Calculated properties

## Ho$_3$Ga$_5$O$_{12}$ garnet, calculated at 600 K
DFT-r2SCAN results
median mean free path of heat-carrying phonons: 71 nm
median group velocity of heat-carrying phonons: 3.3 km s⁻¹
thermal-conductivity-weighted median phonon lifetime: 15 ps

## AgAuO$_2$ [Pmna], Mössbauer signal from 197Au nuclei
DFT-r2SCAN results
nuclear quadrupole splitting of Au: 2.05 mm/s
main component V$_{zz}$ of the EFG tensor at Au: 19.2 ×10²¹ V/m²
Au quadrupolar asymmetry parameter η$_Q$: 0.19

## TaFeRuIr [Pmmm]
r2SCAN + SOC results
μ$_{orb}$ of Fe (spins ∥ a): 0.056 μB

## alpha-NaFeO2-type SrHfN$_2$, O-on-N substitution ($\mathrm{O_{N}}$), growth conditions giving the lowest defect formation energy
r2SCAN with HSE06 band edges results
remark: further charges may be stable
formation energy (E$_F$ = E$_g$/2): -0.55 eV

## Li$_4$TiIrO$_6$ [C2], Mössbauer signal from 193Ir nuclei
DFT-r2SCAN results
nuclear quadrupole splitting of Ir: -3.78 mm/s
main component V$_{zz}$ of the EFG tensor at Ir: -24.4 ×10²¹ V/m²
Ir quadrupolar asymmetry parameter η$_Q$: 0.18

## CaGa$_2$Sb$_2$O$_7$ [R32]
DFT-r2SCAN results
square root of the per-axis mean-square displacement (MSD) of Ca at 298 K: 0.097 Å
square root of the per-axis mean-square displacement (MSD) of Ga at 298 K: 0.095 Å
square root of the per-axis mean-square displacement (MSD) of Sb at 298 K: 0.096 Å
square root of the per-axis mean-square displacement (MSD) of O at 298 K: 0.134 Å

## CaFeSi3 [I4mm]
DFT-r2SCAN results
T$_{CW}$: 8.0 K

## C$_{17}$H$_8$F$_3$N$_5$ [P-1]
r2SCAN+rVV10 shifted to the HSE06 gap results
n at 589 nm: 1.26